Calculated properties

Formula & Space group & Method & Imaginary part of the interband dielectric function at 0.5 eV & Imaginary part of the interband dielectric function at 0.75 eV & Imaginary part of the interband dielectric function at 1 eV & Imaginary part of the interband dielectric function at 1.25 eV & Imaginary part of the interband dielectric function at 1.5 eV & Imaginary part of the interband dielectric function at 2 eV \\
\hline
TiVMn & Imma & r2SCAN & 47 & 50 & 45 & 36 & 38 & 31 \\